First-principles data

| compound | symmetry | theory | remark | net magnetic moment μ [Bohr magnetons per atom] |
|---|---|---|---|---|
| orthorhombic PrSeCl | Pnma, #62 | DFT-PBE | 4f moments left out | 0.00 |
| hexagonal Na₆ZnS₄ | P6₃mc, #186 | DFT-r2SCAN | - | 0.00 |
| monoclinic NbBr₂Cl₂ | Cm, #8 | r2SCAN+D4 | - | 0.00 |
| monoclinic YNbN₂I₂ | C2/m, #12 | r2SCAN+D4 | - | 0.00 |
| hexagonal KNaO | P6̄2m, #189 | DFT-r2SCAN | - | 0.00 |
| orthorhombic PbOs₂O₆ | Pnma, #62 | DFT-r2SCAN | - | 0.00 |
| tetragonal SrEuCu₄O₄ | I4̄m2, #119 | DFT-r2SCAN | - | 0.70 |
| tetragonal RaBr₂ | P4₂/mnm, #136 | r2SCAN+rVV10 | - | 0.00 |
| Ta5NiGe2 | I4/mcm | DFT-r2SCAN | - | 0.00 |
| orthorhombic RbAu | Cmcm, #63 | DFT-r2SCAN | - | 0.00 |
| KCu6As3 | Cm | DFT-PBEsol | - | 0.00 |
| monoclinic Ti₂Mn₂AuAl | C2/m, #12 | DFT-r2SCAN | - | 0.63 |
| trigonal Mg₄S₃Br₂ | P3̄m1, #164 | r2SCAN+rVV10 | - | 0.00 |
| orthorhombic TlVHBr₂ | Cmcm, #63 | r2SCAN+U+rVV10 | - | 0.00 |
| monoclinic B₄O₅S | C2, #5 | DFT-PBE | - | 0.00 |
| tetragonal SrCaCu₂O₄ | P4/mmm, #123 | r2SCAN+rVV10 | - | 0.00 |
| tetragonal Y₂Pt₂AuPb₂ | P4̄m2, #115 | DFT-r2SCAN | - | 0.00 |
| VO2F | Cm | r2SCAN+U+rVV10 | - | 0.00 |
| orthorhombic Ba₂Bi₃ | Fmmm, #69 | DFT-PBE | - | 0.00 |
| cubic Cs₂FeAlO₄ | F4̄3m, #216 | r2SCAN+U | - | 0.00 |
| Cs2SnAs2 | Ibam | DFT-HSE06 | - | 0.00 |
| Li3FeN2 | Pm | DFT-r2SCAN | - | 0.00 |
| cubic Cs₃TaSe₄ | I4̄3m, #217 | HSEsol | - | 0.00 |
| rhombohedral K₂RuSbO₆ | R3̄, #148 | DFT-r2SCAN | - | 0.30 |